Computed values

amorphous HfO₂ with 6.7 OH groups/nm², Hf atom (in C8H25HfN4; bonded to 4 N, and to 2 O of the surface) of reacted Hf(NMe2)4 (turned into C8H25HfN4 (with H from the slab, on Hf and O)), θ = 0.84 nm⁻² by r2SCAN ΔSCF on r2SCAN+rVV10 geometries (remark: its lab check passed, but had no case like this; one small patch, and a learned potential made the glass; its calibration, in a metal, may not carry over; other products may be lower; less sure for a transition metal in a compound) => hafnium 4f7/2 ionisation energy referred to the adsorbate-free surface's vacuum level after calibration against a single measured line 20.57 eV